Computed values

compound & system & theory & remark & ¹⁷O quadrupolar coupling constant C_Q [MHz] \\
\hline
a-InGaZnO$_4$ (low density, 5.53 g/cc) & O atom (bonded to 2 In, 1 Ga and 1 Zn; 3.06 Å from the defect) at an O vacancy (charge +2; the missing O was bonded to 2 In and 1 Ga; nearest metals In at 2.1 Å, In at 2.5 Å, Ga at 2.6 Å, Ga at 3.2 Å and Zn at 3.6 Å) & LAK on r2SCAN geometries & such values missed their lab check; a learned potential made the glass; includes a lasting rearrangement of the glass & -2.40 \\